Computed values

compound	symmetry	functional	result
AgMg2Nb2O8	P-1	r²SCAN	C24 -13.6 GPa; C25 1.4 GPa; C26 8.1 GPa; C34 -19.4 GPa; C35 21.0 GPa; C36 7.9 GPa
Hf2Zr2C3	C2/m	r²SCAN	C44 142 GPa; C55 128 GPa; C66 136 GPa; C15 17.3 GPa; C25 -1.5 GPa; C35 15.2 GPa
Zr3Pd3Zn2Al	Amm2	r²SCAN	C11 154 GPa; C12 125 GPa; C13 126 GPa; C22 210 GPa; C23 106 GPa; C33 206 GPa
GdCr2Si2	I4/mmm	r²SCAN	C11 154 GPa; C12 70.0 GPa; C13 57.8 GPa; C33 213 GPa; C44 89.7 GPa; C66 73.2 GPa